Calculated properties

With LAK on r²SCAN geometries, we obtain for an O atom (bonded to 3 In at 2.02 to 2.10 Å) in amorphous InGaZnO4 of low density (5.24 g/cm³) (defect-free, quenched sample 4) (remark: such values missed their lab check; a learned potential made the glass) a ¹⁷O quadrupole coupling C_Q (eQV_zz/h) of 4.05 MHz.